DFT results

double perovskite TiNiLa₂O₆ by r2SCAN+U → mean on site force constant (La) 178 N/m, mean on site force constant (Ni) 198 N/m, mean on site force constant (Ti) 343 N/m, mean on site force constant (O) 168 N/m
K2(OH)Br [P21/m] by r2SCAN meta-GGA → mean on site force constant (K) 38 N/m, mean on site force constant (O) 309 N/m, mean on site force constant (H) 277 N/m, mean on site force constant (Br) 28 N/m
MgSi₁₆O₃₂ [No. 10] by r2SCAN meta-GGA → mean on site force constant (Mg) 9 N/m, mean on site force constant (Si) 792 N/m, mean on site force constant (O) 419 N/m
HfZrO₄ (HZO) [No. 2] by r2SCAN meta-GGA → mean on site force constant (Hf) 371 N/m, mean on site force constant (Zr) 365 N/m, mean on site force constant (O) 222 N/m
MnRb₂Br₄ [No. 139] by r2SCAN+U+rVV10 → mean on site force constant (Rb) 21 N/m, mean on site force constant (Mn) 76 N/m, mean on site force constant (Br) 45 N/m
Al₅AuS₈ [No. 216] by r2SCAN meta-GGA → mean on site force constant (Au) 76 N/m, mean on site force constant (Al) 146 N/m, mean on site force constant (S) 162 N/m
V3Ga2N [P4132] by r2SCAN meta-GGA → mean on site force constant (V) 195 N/m, mean on site force constant (Ga) 182 N/m, mean on site force constant (N) 235 N/m
Cd3Te2S [P3m1] by r2SCAN+rVV10 → mean on site force constant (Cd) 81 N/m, mean on site force constant (Te) 117 N/m, mean on site force constant (S) 95 N/m
BiAlB₂O₆ [No. 5] by r2SCAN meta-GGA → mean on site force constant (Bi) 248 N/m, mean on site force constant (Al) 470 N/m, mean on site force constant (B) 642 N/m, mean on site force constant (O) 365 N/m
BaMn2Sn2 [I4/mmm] by r2SCAN meta-GGA → mean on site force constant (Ba) 59 N/m, mean on site force constant (Mn) 77 N/m, mean on site force constant (Sn) 101 N/m
spinel CoCr2O4 [Fd-3m] by r2SCAN+U → mean on site force constant (Co) 188 N/m, mean on site force constant (Cr) 393 N/m, mean on site force constant (O) 243 N/m
CuPdO2 [Pmna] by r2SCAN meta-GGA → mean on site force constant (Cu) 217 N/m, mean on site force constant (Pd) 352 N/m, mean on site force constant (O) 239 N/m